Simulation summary

Q: What does DFT (PBE) give for a (001)-oriented surface of hafnium titanium nitride HfTi2N3 (space group Immm) (4.6 Å film)?
A: The N(E) within ~0.2 eV of EF is 0.558 states/eV per atom.